Fe2SrP4O14 (No. 2), AFM stacking of FM (001) layers | r2SCAN | net magnetization 0.00 Bohr magnetons per atom
bcc Fe (Im-3m) | optB88-vdW | net magnetization 2.13 Bohr magnetons per atom; vs measured: saturation moment per atom 2.2 μB (bulk)
ZnAg4V3O8 (No. 12) | r2SCAN | net magnetization 0.06 Bohr magnetons per atom
Al2FeCrGe2 (No. 115), (100)-plane biaxial strain: +3%, cell clamped out of plane | PBE | net magnetization 0.50 Bohr magnetons per atom